Simulation summary

Compound & Symmetry & System & Method & Result \\
\hline
NbSiAs & P4/nmm & -2% biaxial strain in the (001) plane & MACE-MPA-0 (machine-learned potential) & strain energy Es 15.14 meV per atom; average in-plane stress (tensile positive) -7.421 GPa \\
TiSiO4 & I-4m2, #119 & uniaxial strain ε = +2.4% along [110] & PBEsol+U & strain energy Es 4.011 meV per atom; uniaxial tensile stress (negative in compression) 5.359 GPa \\
MgGeN2 & P3m1, #156 & (0001) in-plane biaxial strain of -0.8% & WC & strain energy Es 1.823 meV per atom; average in-plane stress (tensile positive) -2.642 GPa \\
diamond-cubic Ge & - & ε_biax = +1.5% in the (001) plane, all other strains zero & DFT (PBEsol) & strain energy Es 4.574 meV per atom; average in-plane stress (tensile positive) 2.198 GPa \\
B1 CaSe & - & +3% axial strain along [001] at fixed cross-section & MACE-MPA-0+D3(BJ) (machine-learned potential) & strain energy Es 7.818 meV per atom; uniaxial tensile stress (negative in compression) 3.057 GPa \\
rhombohedral LaAlO3 & - & ε_biax = +1% in the (0001) plane, all other strains zero & DFT (PBEsol) & strain energy Es 3.136 meV per atom; average in-plane stress (tensile positive) 4.670 GPa \\
rhombohedral Al4C3 & R-3m, #166 & (0001) in-plane biaxial strain of -0.5% & PET-MAD-S 1.6 (machine-learned potential) & strain energy Es 0.768 meV per atom; average in-plane stress (tensile positive) -2.099 GPa \\
K2NiF4-type Sr2TiO4 & - & (001) in-plane biaxial strain of -3% & rigid-ion Morse (force field) & strain energy Es 16.90 meV per atom; average in-plane stress (tensile positive) -6.983 GPa \\
zinc-blende ZnSe & F-43m & -2.4% uniaxial strain along [001] & RPBE+D3 & strain energy Es 1.668 meV per atom; uniaxial tensile stress (negative in compression) -0.920 GPa \\
calcite CaCO3 & - & (0001) in-plane biaxial strain of +1.6% & PET-OMAD-S (machine-learned potential) & strain energy Es 2.524 meV per atom; average in-plane stress (tensile positive) 2.058 GPa \\
Janus SnSSe & P3m1, #156 & (0001) in-plane biaxial strain of +2% & PBEsol+D3(BJ) & strain energy Es 6.884 meV per atom; average in-plane stress (tensile positive) 2.393 GPa \\
α-AlF3 & R-3c, #167 & (0001) in-plane biaxial strain of +1.5% & DFT (PBEsol) & strain energy Es 0.046 meV per atom; average in-plane stress (tensile positive) 0.838 GPa \\